beta-Ga2O3 (space group No. 12), vacancy-vacancy pair (Vac_O–Vac_O), first O site 3-coordinate by Ga, mean 1.91 Å, second O site 3-coordinate by Ga, mean 1.87 Å, spin-only moments 1 μB (charge +3) and 0 μB (charge +2), charge +3 in a higher-lying local minimum by hybrid DFT (HSE06) (remark: one charge is never the lowest (negative U); the pair isn't bound at some charges; the host also self-traps holes; such barriers missed their lab check, and real ones can be far lower) → classical capture barrier from the configuration-coordinate curves (hole capture at charge +2) 0.04 eV, Marcus capture barrier (hole capture at charge +2) 0.06 eV
polar orthorhombic (Pca21) Hf0.5Zr0.5O2, (011) film at 0% biaxial strain, one quasi-random Hf16Zr16O64 cell, single domain, axis 1 the long one and 3 along the polarization as counted from fluorite by DFT-PBEsol (remark: not checked against measurements) → piezoelectric constant e33 -1.43 C/m², piezoelectric constant e31 -1.54 C/m², piezoelectric constant e32 -1.58 C/m², piezoelectric constant e15 -0.24 C/m², piezoelectric constant e24 0.73 C/m²
hydrogen interstitial defect in a-Ga-Zn-O, Ga/Zn = 5/1, q = -1, O–H group with O–Ga = 1.97, 2.22 Å, O–Zn = 2.22 Å, H···O = 1.89 Å to the next O by DFT (r2SCAN) (remark: a learned potential made the glass; this method's wavenumbers just missed their lab check) → harmonic O-H stretch wavenumber 3613 cm-1, O-H bond length 0.972 Å, Bader charge of H 0.60 e
otherwise H-terminated Si(110), reaction GeH3CH3(g) → GeH2CH3* + H* (dissociative adsorption) at two bonded surface atoms (bare Si and bare Si), 1.25 nm² surface cell by HSE06-D3(BJ)//r2SCAN+rVV10 with a CCSD(T) cluster correction (remark: not checked against measurements) → adsorption energy before reaction (negative if bound) -0.52 eV, reaction energy (from the separated reactants to the product) -2.49 eV
pristine TiN(100) against an amorphous Al2O3 surface carrying 7.2 OH groups per nm², initial uptake of tetrakis(dimethylamido)molybdenum after the inhibitor aniline (100 Pa; a layer with a one-molecule gap in each cell wherever it stays), partial pressure of the precursor: 10 Pa by transition-state theory on rev-vdW-DF2//r2SCAN+rVV10 (no better than guessing on published processes) (remark: this method missed its lab check on sticking probabilities; first steps on ideal surfaces, not a film's selectivity; one patch of a glass that a learned potential made; the slab has a lower form; this approach missed its lab check on selectivity; uptake on TiN(100) is rough) → log10 of the uptake rate on TiN(100) over that on Al2O3 (150 °C) -24.4, log10 of the uptake rate on TiN(100) over that on Al2O3 (250 °C) -21.1, log10 of the uptake rate on TiN(100) over that on Al2O3 (350 °C) -18.1
gaseous RuO(N(CH3)2)F3 by ωB97X-D3(BJ) → dipole moment 5.26 D
the reaction Ru(C2H5)(Cp)* → Ru(Cp)* + C2H5* on Ru(0001) by optB88-vdW//rev-vdW-DF2 (remark: this method puts whole depositions too far uphill) → reaction energy (each species adsorbed separately) -0.53 eV
gas-phase reaction Y(iPr)3 → YH(iPr)2 + propene by transition-state theory on CCSD(T)//PBE0-D3(BJ) (remark: not checked against measurements; the saddle lies below the separated products) → log10 of the high-pressure rate constant in s⁻¹ (200 °C) 5.9, log10 of the high-pressure rate constant in s⁻¹ (300 °C) 7.1, log10 of the high-pressure rate constant in s⁻¹ (400 °C) 8.0
wurtzite GaN with Dy on 33.3% of the cation sites, stress-free, one quasi-random Ga32Dy16N48 cell by DFT-PBEsol (remark: the same calculation in r2SCAN+rVV10 missed its lab check) → optical permittivity perpendicular to c 6.65, optical permittivity along c 6.74
the aqueous cleavage of the Zr-N bond of Zr(OH)3-NHZr(OH)3 (a cluster model of the oxidised surface of a nitride of Zr) by H2O2 (keeping its O-O bond), 3 further explicit waters, etchant at 1 mol/L, a path on which the metal first binds the new group by ωB97M-V/SMD//B3LYP-D4 (remark: this method missed its lab check; the metal has fewer neighbors than in many solids, so may react far more easily than its film; the metal may hold too few waters; ωB97M-V's barriers on metals are below measured ones; forms with a further bridge, which can be much lower, were left out) → Gibbs energy barrier at 25 °C (largest rise from the reactants or any minimum reached first) 56.6 kJ/mol, log10 of the Eyring rate per bond in s⁻¹ (25 °C, 1 mol/L of etchant) 2.9
NH adsorbed on amorphous HfO2 with 6.7 OH per nm², coverage 0.84 per nm², intact by r2SCAN+rVV10 (remark: one small patch, and a learned potential made the glass; a bond of the surface opens) → shortest bond from adsorbate N to surface Hf 2.21 Å, shortest bond from adsorbate N to surface O 1.45 Å, largest change in N-H bond length on adsorption -0.024 Å
tetragonal perovskite BaTiO3, hafnium substitutional on titanium, at the chemical-potential limit giving the lowest formation energy, Δμ(Hf) = -1.51 eV, Δμ(Ti) = -0.29 eV (elemental references) by r2SCAN with HSE06 band edges (remark: the perfect host is probably unstable at 0 K; not checked against measurements) → formation energy with Fermi level at valence band top (charge 0) 0.18 eV, formation energy with Fermi level in mid gap 0.18 eV